{"formula": "Al₄As₂O₉", "sg": "No. 55", "xc": "DFT-r2SCAN", "mean Al Bader volume [Å³]": 3.4, "mean As Bader volume [Å³]": 15.3, "mean O Bader volume [Å³]": 13.9}
{"formula": "RhCo₂Fe₈", "sg": "No. 12", "xc": "DFT-r2SCAN", "mean Fe Bader volume [Å³]": 11.4, "mean Co Bader volume [Å³]": 11.9, "mean Rh Bader volume [Å³]": 16.1}
{"formula": "arsenious sulfide", "sg": "No. 12", "xc": "r2SCAN+rVV10", "mean As Bader volume [Å³]": 16.9, "mean S Bader volume [Å³]": 25.1}
{"formula": "Ga₃InY₃", "sg": "No. 12", "xc": "DFT-r2SCAN", "mean Y Bader volume [Å³]": 18.2, "mean In Bader volume [Å³]": 26.5, "mean Ga Bader volume [Å³]": 27.5}
{"formula": "GaCuP₂Cl₄", "sg": "No. 68", "xc": "r2SCAN+rVV10", "mean Cu Bader volume [Å³]": 14.3, "mean Ga Bader volume [Å³]": 10.7, "mean P Bader volume [Å³]": 23.4, "mean Cl Bader volume [Å³]": 30.6}
{"formula": "Pt₈FeMn₂", "sg": "No. 12", "xc": "DFT-r2SCAN", "mean Mn Bader volume [Å³]": 9.9, "mean Fe Bader volume [Å³]": 9.7, "mean Pt Bader volume [Å³]": 16.8}
{"formula": "C₂₀H₁₆N₄O₁₆Pr₂", "sg": "No. 2", "xc": "r2SCAN+rVV10", "mean N Bader volume [Å³]": 14.0, "mean H Bader volume [Å³]": 3.4, "mean Pr Bader volume [Å³]": 16.3, "mean C Bader volume [Å³]": 8.2, "mean O Bader volume [Å³]": 16.0}
{"formula": "AlZnAu₆Sr₂", "sg": "No. 12", "xc": "DFT-r2SCAN", "mean Sr Bader volume [Å³]": 20.0, "mean Au Bader volume [Å³]": 28.2, "mean Zn Bader volume [Å³]": 14.6, "mean Al Bader volume [Å³]": 7.5}
{"formula": "Ga2AlSn", "sg": "R-3m", "xc": "DFT-r2SCAN", "mean Ga Bader volume [Å³]": 21.4, "mean Al Bader volume [Å³]": 13.2, "mean Sn Bader volume [Å³]": 24.4}
{"formula": "Zr₂As₅", "sg": "No. 63", "xc": "r2SCAN+rVV10", "mean Zr Bader volume [Å³]": 13.7, "mean As Bader volume [Å³]": 22.2}
{"formula": "Zr₂MgSc", "sg": "No. 99", "xc": "DFT-r2SCAN", "mean Sc Bader volume [Å³]": 16.5, "mean Mg Bader volume [Å³]": 17.2, "mean Zr Bader volume [Å³]": 29.8}
{"formula": "V2O3F3", "sg": "P1", "xc": "r2SCAN+U", "mean V Bader volume [Å³]": 6.8, "mean O Bader volume [Å³]": 14.9, "mean F Bader volume [Å³]": 13.6}